When SrCu5As3 (space group Cmcm, no. 63) is calculated with r2SCAN meta-GGA, the average volume per atom is 17 Å^3/atom.
We ran r2SCAN+rVV10 on K6AlSb3 (space group P21/m, no. 11) and found that its average volume per atom is 36 Å^3/atom.
When Sc3HfIr2 (space group Pmc21, no. 26) is calculated with r2SCAN meta-GGA, the average volume per atom is 20 Å^3/atom.
We ran r2SCAN meta-GGA on ordered Hf0.5Zr0.5Co (space group Fm-3m, no. 225) and found that its average volume per atom is 16 Å^3/atom.
When Fr2RbPuCl6 (space group Fm-3m, no. 225) is calculated with r2SCAN+rVV10, the average volume per atom is 38 Å^3/atom.
We ran r2SCAN meta-GGA on SrCu2GeSe4 (space group I222, no. 23) and found that its average volume per atom is 24 Å^3/atom.
When Na6BeS4 (space group P63mc, no. 186) is calculated with r2SCAN meta-GGA, the average volume per atom is 20 Å^3/atom.
We ran r2SCAN meta-GGA on Cu4AgZn2 (space group Immm) and found that its average volume per atom is 13 Å^3/atom.
When Pa2H2SeS (space group P-3m1, no. 164) is calculated with r2SCAN meta-GGA, the average volume per atom is 16 Å^3/atom.
When LaRu2B2 (space group I4/mmm, no. 139) is calculated with r2SCAN meta-GGA, the average volume per atom is 16 Å^3/atom.
When KGdSeS (space group R3m, no. 160) is calculated with r2SCAN+rVV10, the average volume per atom is 28 Å^3/atom.
When Ni8Pt2Si (space group C2/m) is calculated with r2SCAN meta-GGA, the average volume per atom is 11 Å^3/atom.